Computed values

crystal	symmetry	case	theory	remark	substitution energy E_sub [eV]
double perovskite Sr₂AlTaO₆	-	Ag at the Ta position, 1 out of 4	r2SCAN+D3(BJ)	-	13.66
Nb₁₃Rh₃	No. 38	Pt at the Rh position (next to 11 Nb and 3 Rh), 1 out of 6	TM	doubtful: it includes the strain energy of another functional's geometry	-0.29
U₂N₂Te	No. 139	C at the N position, 1 out of 10	r2SCAN	doubtful: it includes the strain energy of another functional's geometry	2.75
CaMgLaAg	No. 99	Li at the Mg position, 1 out of 8	PBEsol	-	0.26
Mg₄Zn₄S₅Se₃	No. 156	Cu at the Zn position (site 4 of 4), 1 out of 12	vdW-DF2	doubtful: it includes the strain energy of another functional's geometry	1.51
delta-Al₃Ni₂	-	As at the Al position (11-fold site), 1 out of 18	PBEsol	-	0.51
PdSe6Br2	P-1	S substituting for Br, 1 in 6	TM	doubtful: it includes the strain energy of another functional's geometry	1.08
WMoS₂Te₂	No. 160	Bi at the S position (next to 3 Mo), 1 out of 8	PBEsol	doubtful: it includes the strain energy of another functional's geometry	2.30
Au₄InBiSb₂	No. 139	Pb at the Bi position, 1 out of 4	HSE06	-	-0.08
Sr₃Ag₂Zn₂P₄	No. 164	As at the P position (3-fold site), 1 out of 12	r2SCAN	-	0.04
Mg₃Nb₆O₁₁	No. 164	Al at the Mg position (6-fold site), 1 out of 6	r2SCAN+rVV10	-	0.43
Mg₃Cd₂HgS₆	No. 8	Cu at the Cd position (site 2 of 2), 1 out of 6	PBEsol	-	1.68